Crystal & Symmetry & measured & Functional & Remark & Formation energy [eV/atom] \\
\hline
LiInO$_2$ (lithium indium oxide) & I$\bar{4}$2d & - & r2SCAN & - & -1.9 \\
RbKAuP (rubidium potassium gold phosphide) & P2$_1$/m & - & HSE06 & - & -0.5 \\
Sr-Mg-Au-Ga compound SrMgAu$_2$Ga$_2$ & P$\bar{3}$m1 & - & r²SCAN+SOC & - & -0.7 \\
cubic NiP2 & Pa-3 & NiP2 (C2/c): formation enthalpy = -40 kcal/mol (298 K) & SCAN & doubtful: it includes the strain energy of another functional's geometry & -0.4 \\
Ag$_2$CdGeTe$_4$ & I$\bar{4}$ & - & SevenNet-l3i5 (machine-learned potential) & - & -0.2 \\
ZnGa$_2$S$_2$Te$_2$ & C2 & - & PET-OMAD-S+D3(BJ) (machine-learned potential) & - & -0.5 \\
BaRuP (barium ruthenium phosphide) & P4/nmm & - & HSE06 & doubtful: it includes the strain energy of another functional's geometry & -1.0 \\
Ti-Zn compound TiZn$_3$ & P4/mmm & - & SevenNet-0 (machine-learned potential) & - & -0.2 \\
TmBi$_2$O$_4$Br & P4/mmm & - & MACE-MPA-0 (machine-learned potential) & - & -2.2 \\
Hg$_2$SbI$_2$ & P$\bar{1}$ & - & HSE06+D3(BJ) & - & -0.4 \\
Na$_2$Be$_2$AsP & Imma & - & r²SCAN+D3(BJ)-ATM & - & -0.5 \\
Pt5SnSi & P4/mmm & - & PBEsol & - & -0.6 \\